Simulation summary

trigonal CsMgTlCl6 in P312, #149, Se-for-Cl substitution (SeCl), 1 in 18
functional: HISS
calculated largest spacing between adjacent energy levels near the Fermi level: 2.738 eV
calculated energy separation between the highest filled and lowest empty states: 2.540 eV
net μ_spin per cell: 1 μB
highest spin magnetic moment among all atomic sites: 0.674 μB